DFT results

compound, symmetry, system, method, remark, result
MnSn2 (manganese distannide), "I4/mcm, tetragonal", "beryllium-on-tin substitution, on 1 of 16 sublattice sites", PBEsol+DMFT, -, largest persistent d-electron local moment in the paramagnet 3.068 μ_B; instantaneous d-shell moment (maximum over sites) 3.322 μ_B
LaPd4Se2, "P4_2/mnm, tetragonal", "sulfur-on-selenium substitution, on 1 of 8 sublattice sites", r²SCAN, -, electronic DOS in a window of about ±0.4 eV centered on the Fermi energy 0.465 states/eV per atom
AgSbSe3, C2/m, "(100) surface, 20.4 Å film", HSE, doubtful: it includes the strain energy of another functional's geometry, E_surf 0.27 J m-2
LiNi2Si, Fm-3m, "(110) surface, 9.7 Å film", optB88-vdW, doubtful: it includes the strain energy of another functional's geometry, E_surf 1.50 J m-2
Sn2Ge3SeTe4, "Cm, monoclinic", "neutral germanium-on-tellurium antisite (site 4 of 4), 30-atom supercell, referenced to the pure elements", rev-vdW-DF2, doubtful: it includes the strain energy of another functional's geometry, defect formation energy 1.33 eV
MoSTe, "P3m1, trigonal", "iodine-on-sulfur substitution (site 1 of 3), on 1 of 12 sublattice sites", HSE06+D3(BJ), -, computed occupied-unoccupied gap 0.000 eV
Sr2GeO4 (strontium orthogermanate), "P2_1/c, monoclinic", "selenium-on-oxygen substitution (site 1 of 4), on 1 of 16 sublattice sites", HSE, -, computed width of the largest electronic gap close to E_F 4.535 eV; computed occupied-unoccupied gap 4.535 eV
Cs2Ni3S4, Fmmm, "(110) surface, 7.6 Å film", GGA-PBEsol, -, work function 3.70 eV
Ti2C (dititanium carbide), "I4_1/amd, tetragonal", "antimony-on-titanium substitution, on 1 of 16 sublattice sites", r²SCAN, -, electronic DOS in a window of about ±0.4 eV centered on the Fermi energy 0.554 states/eV per atom
TlIn2N3O6, C2, -, HSE, doubtful, hole conductivity effective mass (directional harmonic mean) 1.111 m_e
Eu2Cu3AuGe4, "C222, orthorhombic", -, SevenNet-l3i5 (machine-learned potential), -, compression modulus 77 GPa
V3WAl2C2, "P3m1, trigonal", -, optB86b-vdW, -, electronic DOS in a window of about ±0.4 eV centered on the Fermi energy 0.578 states/eV per atom